Calculated properties

Sr2FeO3F in I4mm, no. 107 was studied in r2SCAN+rVV10, where its largest local magnetic moment (spin contribution) equals 3.773 μB. Rh2NiZn3 in P-3m1, no. 164 was studied in r2SCAN, where its lattice parameter a equals 4.165 angstrom and its c lattice constant equals 10.20 angstrom.